Q: What does PET-OMAD-S+D3(BJ) (machine-learned potential) give for O3PbZr in Amm2 (-2.4% [100] uniaxial strain, lateral dimensions fixed)?
A: The energy relative to the unstrained structure is 6.557 meV per atom and the σ (uniaxial, tension positive) is -6.292 GPa.

Q: What does rev-vdW-DF2 give for SnF2 in P41212 (-1% biaxial strain in the (110) plane) (remark: doubtful: it includes the strain energy of another functional's geometry)?
A: The energy relative to the unstrained structure is -3.108 meV per atom.

Task: estimate the SevenNet-0 (machine-learned potential) result for WZ AsIn (biaxially strained by -2% in the (0001) plane).
Answer: energy relative to the unstrained structure 5.699 meV per atom and average of the two in-plane principal stresses (tension taken as positive) -1.618 GPa

Q: What does PBE+D3 give for Al4AsP2Sb in Pmm2 (+2% [010] uniaxial strain, lateral dimensions fixed)?
A: The energy relative to the unstrained structure is 3.797 meV per atom and the σ (uniaxial, tension positive) is 2.574 GPa.

Q: What does r²SCAN give for In2BSb3 in P-3m1 (+1% biaxial strain in the (11-20) plane) (remark: doubtful)?
A: The energy relative to the unstrained structure is 1.309 meV per atom.

Task: estimate the SevenNet-l3i5 (machine-learned potential) result for CrN2W in P-3m1 (uniaxially strained by +1% along [0001]).
Answer: energy relative to the unstrained structure 2.766 meV per atom and σ (uniaxial, tension positive) 9.843 GPa

Q: What does GGA-PBE give for ordered MgSe0.4Te0.6 in C2/m (sheared by +2.25% between the [100] and [010] axes)?
A: The energy relative to the unstrained structure is 1.268 meV per atom and the τ is 0.741 GPa.

Task: estimate the GGA-PBEsol result for As2Nb3P2Ta in Cm (+1% (001) biaxial strain, out-of-plane dimension fixed).
Answer: energy relative to the unstrained structure 3.997 meV per atom and average of the two in-plane principal stresses (tension taken as positive) 4.145 GPa

Task: estimate the rigid-ion Morse (force field) result for ordered Si0.5Ge0.5O2 in Cmmm (uniaxially strained by -1.5% along [001]).
Answer: energy relative to the unstrained structure 2.795 meV per atom and σ (uniaxial, tension positive) -6.751 GPa

Task: estimate the rigid-ion Morse (force field) result for ordered Sn0.25Si0.75O2 in P2/m (sheared by +1.8% between the [010] and [100] axes).
Answer: energy relative to the unstrained structure 0.676 meV per atom and τ 1.506 GPa

Task: estimate the GGA-PBEsol result for Al5In3P2As2Sb4 in Cm (+0.8% biaxial strain in the (010) plane).
Answer: energy relative to the unstrained structure 1.243 meV per atom and average of the two in-plane principal stresses (tension taken as positive) 0.929 GPa

Q: What does MACE-MPA-0 (machine-learned potential) give for a sheet of ClInPTa (ε_biax = -1.5% in plane)?
A: The energy relative to the unstrained structure is 4.696 meV per atom and the mean normal membrane stress (tension positive) is -2.218 N/m.

Q: What does PET-OMat-S (machine-learned potential) give for a sheet of HfSn2Te8Zr (ε_biax = -0.75% in plane)?
A: The energy relative to the unstrained structure is 0.789 meV per atom and the mean normal membrane stress (tension positive) is -0.351 N/m.

Task: estimate the GGA-PBEsol result for ordered Sr0.25Ca0.75F2 in Pm-3m (uniaxially strained by +2% along [111]).
Answer: energy relative to the unstrained structure 1.209 meV per atom and σ (uniaxial, tension positive) 1.599 GPa

Task: estimate the r²SCAN result for La2MgO6W in R-3 (biaxially strained by +1.2% in the (11-20) plane).
Answer: energy relative to the unstrained structure 2.996 meV per atom and average of the two in-plane principal stresses (tension taken as positive) 3.236 GPa

Task: estimate the r²SCAN result for ordered Mg0.5Zn0.5O in R-3m (biaxially strained by -3% in the (0001) plane).
Answer: energy relative to the unstrained structure 22.28 meV per atom and average of the two in-plane principal stresses (tension taken as positive) -12.92 GPa

Q: What does GGA-PBEsol give for Ge3Sb2S3Te3 in Cm (+0.75% biaxial strain in the (100) plane)?
A: The energy relative to the unstrained structure is 0.557 meV per atom and the average of the two in-plane principal stresses (tension taken as positive) is 0.560 GPa.

Task: estimate the PET-OMat-S (machine-learned potential) result for AlTi in P-6m2 (biaxially strained by +3% in the (0001) plane).
Answer: energy relative to the unstrained structure 14.69 meV per atom and average of the two in-plane principal stresses (tension taken as positive) 4.166 GPa

Q: What does MACE-MPA-0 (machine-learned potential) give for CoNiPt2Si4 in Pm (uniaxially strained by -2% along [001])?
A: The energy relative to the unstrained structure is 2.582 meV per atom and the σ (uniaxial, tension positive) is -3.023 GPa.

Task: estimate the GGA-PBE result for zinc-blende AlP (biaxially strained by -2.4% in the (110) plane).
Answer: energy relative to the unstrained structure 13.24 meV per atom and average of the two in-plane principal stresses (tension taken as positive) -4.226 GPa

Task: estimate the r²SCAN result for Pb2SnTiO6 in P4mm (+2% biaxial strain in the (001) plane).
Answer: energy relative to the unstrained structure 7.848 meV per atom and average of the two in-plane principal stresses (tension taken as positive) 4.766 GPa

Task: estimate the PET-OMat-S (machine-learned potential) result for IrCo2Pt in C2/m (+2% biaxial strain in the (001) plane).
Answer: energy relative to the unstrained structure 11.39 meV per atom and average of the two in-plane principal stresses (tension taken as positive) 6.671 GPa

Q: What does GGA-PBE give for MgCd7Se3Te5 in Cm (+1% uniaxial strain along [010])?
A: The energy relative to the unstrained structure is 0.370 meV per atom and the σ (uniaxial, tension positive) is 0.363 GPa.

Task: estimate the rigid-ion Morse (force field) result for O4SiZr in P6_3mc (+3% (0001) biaxial strain, out-of-plane dimension fixed).
Answer: energy relative to the unstrained structure 30.27 meV per atom and average of the two in-plane principal stresses (tension taken as positive) 6.254 GPa

Task: estimate the MACE-MPA-0 (machine-learned potential) result for BaO6SrTi2 in Cm (sheared by +3.6% between the [100] and [010] axes).
Answer: energy relative to the unstrained structure 1.158 meV per atom and τ 0.832 GPa

Task: estimate the PET-OMAD-S (machine-learned potential) result for Ti in P6/mmm (+3% biaxial strain in the (10-10) plane).
Answer: energy relative to the unstrained structure 17.01 meV per atom and average of the two in-plane principal stresses (tension taken as positive) 5.434 GPa

Q: What does PBE+D3(BJ) give for AsHg3ISe4 in P6_3mc (sheared by +2.25% between the [1-100] and [11-20] axes)?
A: The energy relative to the unstrained structure is 0.863 meV per atom and the τ is 0.433 GPa.

Q: What does GGA-PBE give for HfMg4O8Si in C2/m (uniaxially strained by +1% along [010])?
A: The energy relative to the unstrained structure is 0.510 meV per atom and the σ (uniaxial, tension positive) is 1.655 GPa.

Task: estimate the DFT-LDA result for wurtzite HgTe (biaxially strained by -1.5% in the (11-20) plane).
Answer: energy relative to the unstrained structure 3.028 meV per atom and average of the two in-plane principal stresses (tension taken as positive) -0.935 GPa

Task: estimate the PET-OMat-S (machine-learned potential) result for NiO3Zn2 in P-3m1 (biaxially strained by -3% in the (0001) plane).
Answer: energy relative to the unstrained structure 18.07 meV per atom and average of the two in-plane principal stresses (tension taken as positive) -10.15 GPa

Task: estimate the PET-MAD-S 1.6 (machine-learned potential) result for ZrWGe4 in P2 (+1.5% biaxial strain in the (001) plane, other dimensions held).
Answer: energy relative to the unstrained structure 7.624 meV per atom and average of the two in-plane principal stresses (tension taken as positive) 4.757 GPa

Q: What does PET-OMAD-S+D3(BJ) (machine-learned potential) give for Ga2InN3 in P3m1 (+3% (0001) biaxial strain, out-of-plane dimension fixed)?
A: The energy relative to the unstrained structure is 25.20 meV per atom and the average of the two in-plane principal stresses (tension taken as positive) is 10.09 GPa.